## PbMgSSe in No. 115
HISS+SOC results
electron effective mass: 0.49 electron masses

## MoSi2-type Ti2Pd, [100] axis strained uniaxially by -0.75%
hybrid DFT (HSE06) results
lowest optical phonon at the zone centre (negative if imaginary): 150.3 cm⁻¹

## calcium copper fluoride CaCuF4 in No. 14
hybrid DFT (HSE06) results
lowest optical phonon at the zone centre (negative if imaginary): 57.59 cm⁻¹

## Pb2GeSe2Te in No. 156
DFT (LDA) results
formation energy: -0.4 eV per atom

## intermetallic BaMgCu in No. 129
WC results
remark: doubtful: it relaxed to a cell whose proportions differ from the given one's by over 8%
volume: 27 Å³ per atom

## Mn4HgSTe4 in No. 160
MACE-MPA-0 (machine-learned potential) results
remark: not the ground state
lowest optical phonon at the zone centre (negative if imaginary): 19.25 cm⁻¹

## intermetallic Co2CuAl3 in No. 65
mBEEF results
formation energy: -0.5 eV per atom

## magnesium cadmium selenide MgCdSe2 in No. 115
DFT-PBEsol results
formation energy: -0.9 eV per atom